transition-state theory on rev-vdW-DF2//r²SCAN+rVV10 (no better than guessing on published processes) gives the initial uptake of BCl3 with no inhibitor on bare Si(100), with buckled dimers (p(2×2)) versus dried amorphous SiO2, with strained, exposed Si and 1.4 free OH per nm² (precursor partial pressure 10 Pa) (remark: this method missed its lab check on sticking probabilities; first steps on ideal surfaces, not a film's selectivity; one patch of a glass that a learned potential made; the limits are for a further step that takes 1 s or no time; the slab has a lower form; this approach missed its lab check on selectivity; uptake on bare Si may be too high) a lower limit of log10 of the uptake rate on bare Si over that on dried SiO2 (400 °C) of 1.6, a lower limit of log10 of the uptake rate on bare Si over that on dried SiO2 (500 °C) of -0.2, a lower limit of log10 of the uptake rate on bare Si over that on dried SiO2 (600 °C) of -1.6, a upper limit of log10 of the uptake rate on bare Si over that on dried SiO2 (400 °C) of 4.2, a upper limit of log10 of the uptake rate on bare Si over that on dried SiO2 (500 °C) of 6.5 and a upper limit of log10 of the uptake rate on bare Si over that on dried SiO2 (600 °C) of 7.6.